transition-state theory on HSE06-D3(BJ)//r²SCAN+rVV10 predicts that BCl3 adsorbed on amorphous Si3N4 with 4.3 NH2 and 4.3 NH per nm² (1.16 nm² cell, gas at 10 Pa) (remark: not checked against measurements; includes a surface proton's move; one patch of a glass that a learned potential made; the slab has a lower form) has a log10 of the equilibrium fractional coverage by the intact molecule at 250 °C, ignoring reactions of 0.0. transition-state theory on r²SCAN+rVV10 predicts that a single Mo adatom at an A step (with a square microfacet) of Ir(111) (remark: this method missed its lab check on barriers) has a per-path rate constant for hopping along the foot of the step at 25 °C of 5.3e-09 s⁻¹, a per-path rate constant for hopping along the foot of the step at 100 °C of 9.8e-05 s⁻¹, a per-path rate constant for hopping along the foot of the step at 250 °C of 7.2 s⁻¹ and a per-path rate constant for hopping along the foot of the step at 400 °C of 3600 s⁻¹. RPBE//rev-vdW-DF2 gives the reaction Ni(iPr-amd)2* → Ni(CH3CH(CH3)NC(CH2)NCH(CH3)CH3)(iPr-amd)* + H* on Ni/Si-terminated NiSi(111) precovered with 2.6 H per nm² (1.54 nm² cell, iPr-amd: N,N'-diisopropylacetamidinate) (remark: the surface itself rearranges; the layer rearranges into a higher form than its reference, and a lower one may exist; the reactant is unbound in this method, so this means little) an activation barrier relative to the adsorbed reactant of 1.07 eV. ωB97M-V/SMD//B3LYP-D4 predicts that the Ge–Si bond-breaking reaction in the etching of SiGe by aqueous OH⁻ with N(CH3)4⁺, modeled by the GeH2(SiH3)-SiH3 cluster (with 3 extra waters treated explicitly, 1 mol L⁻¹ preassembled etchant, direct pathway involving no adduct) (remark: this method missed its lab check; no saddle was found, so a constrained structure stands in for it) has a ΔG_TS1 vs. isolated reactants (Ge-O forms, Ge-Si breaks, H transfer, 25 °C) of 105.6 kJ/mol. HSE06 predicts that a monovacancy in cubic diamond (carbon) (-1 charge state, S = 3/2, nearly tetrahedral (Td) symmetry) (remark: such values missed their lab check; not corrected for spin contamination; values under 150 MHz may be the supercell's) has a spin-spin contribution to the zero-field splitting D of 0.00 MHz and an absolute value of the rhombic ZFS parameter E (spin-spin part) of 0.00 MHz. r²SCAN on r²SCAN+rVV10 geometries predicts that a Si atom (in H8NSi3; bonded to 2 H and N, and to Si of the surface) of reacted trisilylamine (split into H8NSi3 (on Si) and H (on Si)) on Si(100)-p(2×2) (clean, buckled dimers) (adsorbed at an areal density of 0.85/nm²) (remark: other products may be lower) has a ground-state Bader charge of Si of 1.95 e, a Bader charge of Si with the core hole (hole charge included) of 1.19 e and a screening electrons gained by the adsorbate with the core hole (Bader count, which overstates charge transfer) of 0.77. HSE06-D3(BJ)//r²SCAN+rVV10 gives the reaction MoF5* + H2 → MoHF4* + HF on methyl-modified amorphous SiO2 (SiOCH surrogate, 2.8 Si-CH3 and 1.4 OH groups/nm²) with O-H* converted to O-MoF5* by MoF6 through HF elimination (1.45 nm² surface unit cell) (remark: not checked against measurements; one patch of a glass that a learned potential made; the slab may have a lower form) a barrier height measured from the adsorbed state of 1.62 eV, an ETS − E(separated reactants) of 1.50 eV, an energy of the adsorbed products relative to the separated reactants of 0.63 eV, an overall energy change of reaction from isolated reactants to isolated products of 0.99 eV and an energy cost of desorbing the volatile by-product of 0.36 eV. CCSD(T)//ωB97X-D3(BJ) gives the dissociative (e,2e) ionization of gas-phase Ag(PH3) to Ag⁺ and neutral PH3 (remark: not checked against measurements) a 0 K thermochemical limit for the reaction of 7.74 eV.